- Ni₆Pd₂Fe (C2/m, monoclinic): DFT-r2SCAN density of states within about 0.2 eV of the Fermi energy 0.831 states/eV per atom, spin polarization around the Fermi energy -69.44 %, highest spin magnetic moment among all atomic sites 3.281 Bohr magnetons